DFT results

We ran HSE06 + SOC on electrons as charge carriers in Cd2V2O7 (C2/m, no. 12) and found that its 300 K Seebeck coefficient when doped to 1e+18 carriers per cubic centimeter is -620 μV/K, its 300 K Seebeck coefficient when doped to 1e+19 carriers per cubic centimeter is -422 μV/K, its 300 K Seebeck coefficient when doped to 1e+20 carriers per cubic centimeter is -231 μV/K and its 300 K Seebeck coefficient when doped to 1e+21 carriers per cubic centimeter is -91 μV/K.

We ran HSE06 + SOC on positive charge carriers (holes) in AgAuS (P2_1/m, no. 11) and found that its 300 K Seebeck coefficient when doped to 1e+18 carriers per cubic centimeter is 442 μV/K, its 300 K Seebeck coefficient when doped to 1e+19 carriers per cubic centimeter is 252 μV/K, its 300 K Seebeck coefficient when doped to 1e+20 carriers per cubic centimeter is 99 μV/K and its 300 K Seebeck coefficient when doped to 1e+21 carriers per cubic centimeter is 28 μV/K.